rhombohedral ordered ZnS<sub>0.6</sub>Se<sub>0.4</sub> in R3m; r2SCAN; electron effective mass 0.17 m0
rhombohedral Pb<sub>4</sub>HgS<sub>5</sub> in R-3m; PBEsol (remark: doubtful); electron effective mass 0.17 m0
tetragonal AgInSe<sub>2</sub> in P4<sub>2</sub>/m, +0.5% uniaxial strain along [100]; r2SCAN; electron effective mass 0.41 m0
C15H15N3O2 in P-1, at 2 GPa; HSE06+D3(BJ); electron effective mass 2.36 m0
cubic Cs<sub>2</sub>KBiBr<sub>6</sub> in Fm-3m; HSE06; electron effective mass 0.51 m0
trigonal Mg<sub>2</sub>Al<sub>2</sub>Se<sub>5</sub> in P-3m1, +4.5% shear strain between [1-100] and [0001]; TM; electron effective mass 0.21 m0
zinc-blende MgSe in F-43m, +1.12% shear strain between [001] and [110]; HISS+SOC; electron effective mass 0.21 m0
monoclinic C<sub>2</sub>H<sub>6</sub>Hg in P2<sub>1</sub>/c; mTASK; electron effective mass 0.87 m0
trigonal ordered Hg<sub>0.25</sub>Zn<sub>0.75</sub>S in P3m1; PBEsol; electron effective mass 0.12 m0
triclinic C<sub>12</sub>H<sub>4</sub>F<sub>4</sub>Cl<sub>2</sub>Se<sub>2</sub> in P-1, -1.5% uniaxial strain along [010]; r²SCAN+D3(BJ) (remark: doubtful); electron effective mass 4.37 m0
trigonal GeSe<sub>2</sub> in P3<sub>1</sub>21; WC; electron effective mass 0.46 m0
tetragonal Al<sub>3</sub>PAs<sub>2</sub> in I-4m2; PBEsol (remark: doubtful); electron effective mass 0.32 m0
monoclinic Ca<sub>2</sub>CdO<sub>3</sub> in C2/m; r2SCAN; electron effective mass 0.35 m0
InGa2TeSe2, sheet, +1% uniaxial strain in its plane, at right angles to a shortest lattice vector; PBEsol; electron effective mass 0.16 m0
rhombohedral Al<sub>7</sub>Sb<sub>5</sub>As<sub>2</sub> in R3m, -2% biaxial strain in the (0001) plane; PBEsol (remark: doubtful); electron effective mass 0.16 m0
triclinic C<sub>22</sub>H<sub>24</sub>S<sub>2</sub> in P-1, at 0.5 GPa; r²SCAN+D3(BJ) (remark: doubtful); electron effective mass 3.29 m0
SrZrBiSbO8 in Cm; PBEsol; electron effective mass 0.30 m0
monoclinic Ga<sub>3</sub>Al<sub>3</sub>Sb<sub>2</sub>PAs<sub>3</sub> in Cm; r2SCAN (remark: doubtful); electron effective mass 0.24 m0
trigonal ordered SnPbS<sub>0.5</sub>Se<sub>1.5</sub> in P3m1, at 1.5 GPa; LDA; electron effective mass 0.21 m0
monoclinic Ba<sub>3</sub>Sr<sub>2</sub>CdO<sub>6</sub> in C2; r2SCAN; electron effective mass 0.40 m0
monoclinic S in P2<sub>1</sub>/c, -1.2% uniaxial strain along [001]; r²SCAN+D3(BJ); electron effective mass 0.81 m0
triclinic C<sub>18</sub>H<sub>10</sub>Cl<sub>2</sub>O<sub>2</sub>S<sub>2</sub> in P-1, -2.4% uniaxial strain along [100]; HISS (remark: doubtful); electron effective mass 5.69 m0
AgGaTe2 in I-42d; GLLB-SC; electron effective mass 0.06 m0
monoclinic SbGaO<sub>3</sub> in Cm; LDA (VWN); electron effective mass 0.40 m0